First-principles data

We ran r2SCAN on Y2TiSnO7 (Imma) and found that its electron band mass is 2.30 m₀.